r2SCAN meta-GGA run on La2Rh5InB2 (P4/mbm, no. 127) finished: La 5d electron count per atom (filled states) = 2.2, EF-referenced center of mass of the occupied La 5d partial DOS = -3.34 eV, La 4f electron count per atom (filled states) = 0.3, EF-referenced center of mass of the occupied La 4f partial DOS = -2.40 eV, Rh 4d electron count per atom (filled states) = 8.2, EF-referenced center of mass of the occupied Rh 4d partial DOS = -2.78 eV
r2SCAN meta-GGA run on La6Ni3Sn14 (Pmm2) finished: Sn 5s electron count per atom (filled states) = 1.4, EF-referenced center of mass of the occupied Sn 5s partial DOS = -7.33 eV, Sn 5p electron count per atom (filled states) = 2.6, EF-referenced center of mass of the occupied Sn 5p partial DOS = -2.68 eV